Calculated properties

CeOBiS2 in P4/nmm, (100) surface, 8.1 Å film / PBEsol / average nearest-neighbor distance: 2.456 Å / film thickness (nucleus to nucleus): 6.268 Å / shortest nearest-neighbor distance: 2.176 Å
YSc3Ni4 in R-3m / PET-OMat-S (machine-learned potential) / lowest Γ-point phonon frequency excluding acoustic modes (imaginary reported as negative): 91.65 cm-1
orthorhombic TaLaO4, gold-for-tantalum substitution (Au_Ta), 1/4 substitution / LDA (remark: doubtful: it includes the strain energy of another functional's geometry) / energy of substitution: 11.24 eV
Ga5HfMg2 in I4/mmm, (1 0 0) facet, 8.0 Å slab / r²SCAN / density of electronic states g(E) within roughly 0.2 eV on either side of the Fermi level: 0.457 states/eV per atom
Pd3Al in P4/mbm, Au substituting for Pd (site 1 of 3), 1 in 24 / PET-MAD-S 1.6 (machine-learned potential) (remark: doubtful) / energy of substitution: 0.08 eV
NiZnLaGe2 in I-4m2, (1 0 0) facet, 4.1 Å slab / HSE06 (remark: doubtful: it includes the strain energy of another functional's geometry) / surface energy: 1.25 J/m²
Al2V5C3 in R-3m, neutral carbon self-interstitial (C_i), periodic cell with 40 atoms / HSE06 / density of electronic states g(E) within roughly 0.4 eV on either side of the Fermi level: 0.377 states/eV per atom
ZnPd2LaMg in I-4m2, (1 0 0) facet, 6.0 Å slab / SOGGA (remark: doubtful: it includes the strain energy of another functional's geometry) / surface energy: 1.24 J/m²
Pt3CuAl2 in P4/mmm, neutral Cu-on-Al antisite, 24-atom cell, from the pure elements / HSE06 (remark: doubtful: it includes the strain energy of another functional's geometry) / defect formation enthalpy ΔH_f: 1.18 eV
HfMg14Ca in P4/mmm, neutral vacancy on the magnesium sublattice (V_Mg) (site 2 of 5), periodic cell with 32 atoms / HSE06 / density of electronic states g(E) within roughly 0.4 eV on either side of the Fermi level: 0.487 states/eV per atom
AlGaN2 in Pca21, (1 0 0) facet, 13.6 Å slab / LDA (remark: doubtful: it includes the strain energy of another functional's geometry) / surface energy: 2.16 J/m²
MgHgS2 in Pna21, (010) surface, 4.1 Å film / r²SCAN / conduction band minimum below the vacuum level: 3.73 eV
AlYN2 in P-4m2, neutral vacancy on the yttrium sublattice (V_Y), periodic cell with 32 atoms / r²SCAN / total magnetization of the cell: 3 μ_B / largest atomic spin magnetic moment: 0.530 μ_B
InYSe3 in P3m1, tellurium-for-selenium substitution (Te_Se) (next to 1 In), 1/27 substitution / LDA / calculated width of the largest electronic gap close to E_F: 0.350 eV / calculated HOMO-LUMO energy gap ΔE_HL: 0.350 eV
VNb2Se4 in C2/m, (0 1 0) facet, 3.4 Å slab / LDA (remark: not the ground state) / density of electronic states g(E) within roughly 0.2 eV on either side of the Fermi level: 0.824 states/eV per atom / spin polarisation near the Fermi level: 45.42 % / largest atomic spin magnetic moment: 2.385 μ_B
open-framework Si (Si24), sodium substitutional (Na_Si) (site 2 of 3), 1/36 substitution / r²SCAN+rVV10 / total magnetization of the cell: 1 μ_B / largest atomic spin magnetic moment: 0.233 μ_B